Calculated properties

compound; space group; method; minimum optical phonon frequency ω_min at the Γ point (imaginary modes negative) [1/cm]
Ga2TeSe; No. 8; MACE-MPA-0+D3(BJ) (machine-learned potential); 40.50